First-principles data

Compound & Case & Method & Remark & Result \\
\hline
hydrogen-free a-SiOC containing 9 at.% carbon (Si42C10O64 cell) & one CO molecule, at one supercell's bottleneck, ringed by 7 Si and 7 O atoms and centred 2.31 Å from the nearest atom of the empty host, with a closest C–O contact of 2.52 Å & PBE0-D3(BJ) on r2SCAN+rVV10 geometries & not checked against measurements; the glass is a bond-switching model; for the intact gas, which may also react with the glass & E_a for permeation (highest transition state on the easiest route through the glass vs. the free gas) 0.70 eV; diffusion energy barrier ΔE_diff (top of the easiest pathway through the glass, with the lowest-energy site as zero) 1.06 eV \\
BPSG with an atomic ratio B:P:Si = 3:2:14 (modeled as Si28B6P4O75) & one Cl2 molecule, one cell's bottleneck, 11 Si/2 B/1 P/14 O ring, center 1.82 Å from nearest pristine-glass atom, min. contact 2.68 Å (Cl–O) & PBE0-D3(BJ) on r2SCAN+rVV10 geometries & not checked against measurements; the glass is a bond-switching model & E_a for permeation (highest transition state on the easiest route through the glass vs. the free gas) 1.15 eV; diffusion energy barrier ΔE_diff (top of the easiest pathway through the glass, with the lowest-energy site as zero) 1.56 eV \\
bond-switching model of amorphous SiO2 at normal density & one Ar atom & r2SCAN+rVV10 & this method missed its lab check on average over such films; the glass is a bond-switching model & overall permeation barrier along the optimal minimum-energy path (MEP) through the glass, referenced to the isolated gas species (5-cell median) 0.93 eV; permeation barrier including zero-point energy, from the gas phase to the top of the easiest path through the glass (median over 5 cells) 0.95 eV; median diffusion barrier over 5 cells (highest point on the lowest-barrier path through the glass, relative to the lowest-energy site) 1.13 eV; E_diff incl. ZPE (top of easiest path through the glass vs. lowest site, median of 5 cells) 1.14 eV \\
fluorinated silicate glass (SiOF) containing 7 at.% F (Si36F8O68 cell) & one H2 molecule, at one supercell's bottleneck, ringed by 11 Si and 11 O atoms and centred 2.19 Å from the nearest atom of the empty host, with a closest H–O contact of 2.29 Å & r2SCAN on r2SCAN+rVV10 geometries & not checked against measurements; the glass is a bond-switching model & E_a for permeation (highest transition state on the easiest route through the glass vs. the free gas) 0.28 eV; diffusion energy barrier ΔE_diff (top of the easiest pathway through the glass, with the lowest-energy site as zero) 0.32 eV \\
carbon-doped oxide (SiCOH) with one CH3 per Si (amorphous Si22C22O33H66 model) & one Ne atom, at one supercell's bottleneck, with a closest Ne–H contact of 2.44 Å and its centre 1.57 Å from the nearest atom of the empty host & r2SCAN on r2SCAN+rVV10 geometries & not checked against measurements; the glass is a bond-switching model; what the saddle joins is unconfirmed; the barrier is only a lower bound for its path; one of the path's saddles is unconfirmed, so the barrier may be too low & E_a for permeation (highest transition state on the easiest route through the glass vs. the free gas) 0.21 eV; diffusion energy barrier ΔE_diff (top of the easiest pathway through the glass, with the lowest-energy site as zero) 0.26 eV \\
amorphous ZrO2 & one Ne atom, at one cell's bottleneck, in a ring of 4 Zr and 4 O atoms, centred 1.56 Å from the nearest atom of the undisturbed glass, closest contact Ne to O 2.07 Å & PBE0-D3(BJ) on r2SCAN+rVV10 geometries & not checked against measurements; a learned potential made the glass & E_a for permeation (highest transition state on the easiest route through the glass vs. the free gas) 2.75 eV; diffusion energy barrier ΔE_diff (top of the easiest pathway through the glass, with the lowest-energy site as zero) 2.36 eV \\
a-C:H with 36 at.% H (modeled as C96H54) & one CO molecule, at one supercell's bottleneck, with a closest C–H contact of 1.85 Å and its centre 1.78 Å from the nearest atom of the empty host & rev-vdW-DF2 on r2SCAN+rVV10 geometries & not checked against measurements; the glass is a bond-switching model; for the intact gas, which may also react with the glass; a lower path may be missing & E_a for permeation (highest transition state on the easiest route through the glass vs. the free gas) 1.17 eV; diffusion energy barrier ΔE_diff (top of the easiest pathway through the glass, with the lowest-energy site as zero) 1.52 eV \\
amorphous hydrogenated silicon carbonitride (a-SiCN:H) containing 39 at.% hydrogen (Si36N22C28H54 model) & one N2 molecule, bottleneck of a single cell, ring of 12 Si + 5 C + 7 N, center 1.42 Å from nearest unperturbed host atom, min. contact N–H 2.06 Å & r2SCAN+rVV10 & not checked against measurements; the glass is a bond-switching model & E_a for permeation (highest transition state on the easiest route through the glass vs. the free gas) 1.44 eV; diffusion energy barrier ΔE_diff (top of the easiest pathway through the glass, with the lowest-energy site as zero) 1.74 eV; ΔZPE (permeation barrier) 0.06 eV \\